First-principles data

GGA-PBEsol run on Re at the bcc Mo Σ11 (113)[11̄0] symmetric tilt boundary, one impurity atom per 0.99 nm² (remark: only its sign in r2SCAN was checked against measurements) finished: Δ(2γ_int) per solute atom in the Rice-Wang model, solute at its most stable site on either fracture surface (negative = embrittling) = 0.33 eV
r²SCAN run on Mo substituting for Al at the Σ3 (112)[1-10] symmetric tilt grain boundary in CsCl-type RhAl, one solute atom per 0.87 nm² (remark: not checked against measurements) finished: Δ(2γ_int) per solute atom in the Rice-Wang model, solute at its most stable site on either fracture surface (negative = embrittling) = -0.54 eV, areal change in separation energy caused by the solute, for the most favorable site on either fracture surface = -0.10 J/m2, solute segregation energy to the free surface of RhAl, substitutional bulk reference, most favourable site on either fracture surface (negative favours segregation) = -1.18 eV
r²SCAN run on TiSi₂ (Strukturbericht C54), (131) twin boundary, Al on Ti site, Γ = 1/0.73 atoms/nm², orthorhombic axes labelled so that a < b < c (remark: not checked against measurements) finished: Δ(2γ_int) per solute atom in the Rice-Wang model, solute at its most stable site on either fracture surface (negative = embrittling) = -1.64 eV, areal change in separation energy caused by the solute, for the most favorable site on either fracture surface = -0.36 J/m2, solute segregation energy to the free surface of TiSi₂, substitutional bulk reference, most favourable site on either fracture surface (negative favours segregation) = -2.20 eV
r²SCAN run on C solute atom at the Σ3 (112) symmetric tilt grain boundary about [11̄0] in fcc Rh, one impurity atom per 0.71 nm² (remark: only its sign was checked against measurements) finished: Δ(2γ_int) per solute atom in the Rice-Wang model, solute at its most stable site on either fracture surface (negative = embrittling) = -0.70 eV, areal change in separation energy caused by the solute, for the most favorable site on either fracture surface = -0.16 J/m2